## reaction TaH2Cp2* → TaHCp2* + H* on Si-terminated TaSi2(10-12)
r2SCAN+rVV10//rev-vdW-DF2 results
remark: this method puts whole depositions too far uphill
ΔE of reaction with adsorbates at infinite separation: 0.08 eV